DFT results

Formula; Space group; Case; Functional; Largest eigenvalue of the on-site force-constant matrix (all other atoms held fixed) [eV/Å²]; Middle eigenvalue of the on-site force-constant matrix with all other atoms held fixed [eV/Å²]; Smallest eigenvalue of the on-site force-constant matrix with all other atoms held fixed [eV/Å²]
alpha-quartz SiO2; P3221; N on O's site next to interstitial F, charge -1, C1 symmetry, atom: the defect's N, with 2 Si as neighbours; r²SCAN; 43.9; 13.4; 7.03
monoclinic HfO2; P21/c; Si on Hf's site next to interstitial H, charge -1, C1 symmetry, atom: the defect's Si, with 1 H and 3 O as neighbours; r²SCAN; 50.7; 41.8; 33.8
4H-silicon carbide; -; P(C) center, 4H polytype, charge +1, C3v symmetry, atom: the defect's P, with 4 Si as neighbours; r²SCAN; 27.1; 26.5; 26.3
diamond cubic silicon; #227; (Sn(Si)–B(Si)) defect complex, charge -1, C3v symmetry, atom: the defect's B, with 3 Si and 1 Sn as neighbours; r²SCAN; 14.3; 14.3; 11.6
alpha-Al2O3; R-3c; C on Al's site next to C on O's site, charge -1, C1 symmetry, atom: the other of the defect's two C, with 1 C and 3 Al as neighbours; r²SCAN; 64.9; 28.4; 14.1